DFT results

With r2SCAN meta-GGA, we obtain for Sc3ZrC2Sb2 [#156] a hyperbolic bandwidth of 0.00 eV and a mean imaginary dielectric constant ε₂ due to interband transitions at wavelengths of 800 to 2500 nm of 30.
With r2SCAN meta-GGA, we obtain for Ba2CuAu [#26] a hyperbolic bandwidth of 0.00 eV and a mean imaginary dielectric constant ε₂ due to interband transitions at wavelengths of 800 to 2500 nm of 31.
Calculations on Sc4FeCo [#123] with r2SCAN meta-GGA yield a hyperbolic bandwidth of 0.00 eV and a mean imaginary dielectric constant ε₂ due to interband transitions at wavelengths of 800 to 2500 nm of 24.
Calculations on ZnIn2GaSn2 [#72] with r2SCAN meta-GGA yield a hyperbolic bandwidth of 0.00 eV and a mean imaginary dielectric constant ε₂ due to interband transitions at wavelengths of 800 to 2500 nm of 56.
With r2SCAN meta-GGA, we obtain for Y2Pd2In [#15] a hyperbolic bandwidth of 0.00 eV and a mean imaginary dielectric constant ε₂ due to interband transitions at wavelengths of 800 to 2500 nm of 41.
With r2SCAN meta-GGA, we obtain for Ca2Ir4GaGe3 [#115] a hyperbolic bandwidth of 0.00 eV and a mean imaginary dielectric constant ε₂ due to interband transitions at wavelengths of 800 to 2500 nm of 37.
With r2SCAN meta-GGA, we obtain for Ca3Pt4As4 [#47] a hyperbolic bandwidth of 0.00 eV and a mean imaginary dielectric constant ε₂ due to interband transitions at wavelengths of 800 to 2500 nm of 25.
With r2SCAN meta-GGA, we obtain for Zn2In3Ga9 [#71] a hyperbolic bandwidth of 0.00 eV and a mean imaginary dielectric constant ε₂ due to interband transitions at wavelengths of 800 to 2500 nm of 114.
With r2SCAN meta-GGA, we obtain for Pd12InSb3 [#123] a hyperbolic bandwidth of 0.00 eV and a mean imaginary dielectric constant ε₂ due to interband transitions at wavelengths of 800 to 2500 nm of 36.
Calculations on PdAl3 [#11] with r2SCAN meta-GGA yield a hyperbolic bandwidth of 0.00 eV and a mean imaginary dielectric constant ε₂ due to interband transitions at wavelengths of 800 to 2500 nm of 53.
With r2SCAN meta-GGA, we obtain for CaAu2 [P63/mmc] a hyperbolic bandwidth of 0.00 eV and a mean imaginary dielectric constant ε₂ due to interband transitions at wavelengths of 800 to 2500 nm of 10.
Calculations on Y2Pt4ZnAl3 [#115] with r2SCAN meta-GGA yield a hyperbolic bandwidth of 0.00 eV and a mean imaginary dielectric constant ε₂ due to interband transitions at wavelengths of 800 to 2500 nm of 40.
With r2SCAN meta-GGA, we obtain for RhGa2Sn [#63] a hyperbolic bandwidth of 0.00 eV and a mean imaginary dielectric constant ε₂ due to interband transitions at wavelengths of 800 to 2500 nm of 39.
Calculations on Sr2Pd3Sn4Bi [#115] with r2SCAN meta-GGA yield a hyperbolic bandwidth of 0.00 eV and a mean imaginary dielectric constant ε₂ due to interband transitions at wavelengths of 800 to 2500 nm of 40.
With r2SCAN meta-GGA, we obtain for Nb3Mo4Cr [#123] a hyperbolic bandwidth of 0.00 eV and a mean imaginary dielectric constant ε₂ due to interband transitions at wavelengths of 800 to 2500 nm of 40.
Calculations on YPdGa6 [#123] with r2SCAN meta-GGA yield a hyperbolic bandwidth of 0.00 eV and a mean imaginary dielectric constant ε₂ due to interband transitions at wavelengths of 800 to 2500 nm of 44.
With r2SCAN+rVV10, we obtain for LaRhSb2 [#129] a hyperbolic bandwidth of 0.00 eV and a mean imaginary dielectric constant ε₂ due to interband transitions at wavelengths of 800 to 2500 nm of 39.
Calculations on CuAg2Zn4 [#12] with r2SCAN meta-GGA yield a hyperbolic bandwidth of 0.00 eV and a mean imaginary dielectric constant ε₂ due to interband transitions at wavelengths of 800 to 2500 nm of 51.
With r2SCAN meta-GGA, we obtain for LaCu10Ag [#47] a hyperbolic bandwidth of 0.00 eV and a mean imaginary dielectric constant ε₂ due to interband transitions at wavelengths of 800 to 2500 nm of 54.
With r2SCAN meta-GGA, we obtain for Li2Mg2RuPdSn2 [#115] a hyperbolic bandwidth of 0.00 eV and a mean imaginary dielectric constant ε₂ due to interband transitions at wavelengths of 800 to 2500 nm of 29.
Calculations on SrNi2GeP [I4mm] with r2SCAN meta-GGA yield a hyperbolic bandwidth of 0.00 eV and a mean imaginary dielectric constant ε₂ due to interband transitions at wavelengths of 800 to 2500 nm of 19.
Calculations on Sc6Rh2Ag [Immm] with r2SCAN meta-GGA yield a hyperbolic bandwidth of 0.00 eV and a mean imaginary dielectric constant ε₂ due to interband transitions at wavelengths of 800 to 2500 nm of 41.
Calculations on Y4P3Te [#194] with r2SCAN meta-GGA yield a hyperbolic bandwidth of 0.32 eV and a mean imaginary dielectric constant ε₂ due to interband transitions at wavelengths of 800 to 2500 nm of 13.
Calculations on Y2CuZn4Al3 [#115] with r2SCAN meta-GGA yield a hyperbolic bandwidth of 0.00 eV and a mean imaginary dielectric constant ε₂ due to interband transitions at wavelengths of 800 to 2500 nm of 28.